Formula & Symmetry & Case & Functional & Remark & Result \\
\hline
zinc-blende InP & F-43m & W on In's site, charge +1, 2 unpaired electrons & DFT (r2SCAN) & - & isotropic on-site force constant of W 18.0 eV/Å² \\
zincblende BN & - & W substituting for B, charge +1, 2 unpaired electrons & DFT (r2SCAN) & - & isotropic on-site force constant of W 44.1 eV/Å² \\
4H-SiC & P6$_3$mc & W substituting for Si, 4H polytype, quasi-cubic (k) Si site, neutral, 2 unpaired electrons & hybrid DFT (HSE06) & from a small supercell, whose images affect the defect strongly & minimum principal value of the onsite force-constant tensor Φ$_{ii}$ of the tungsten atom 19.1 eV/Å²; on-site force constant of W along the intermediate principal axis 28.8 eV/Å²; on-site spring constant k$_{max}$ of tungsten in the direction of greatest stiffness 28.8 eV/Å² \\
Si-I & - & substitutional W, neutral, 2 unpaired electrons & DFT (r2SCAN) & - & isotropic on-site force constant of W 16.4 eV/Å² \\
zincblende Ge$_{0.5}$Si$_{0.5}$ & - & W in an interstitial position, ordered model, neutral & hybrid DFT (HSE06) & from a small supercell, whose images affect the defect strongly & isotropic on-site force constant of W 16.5 eV/Å² \\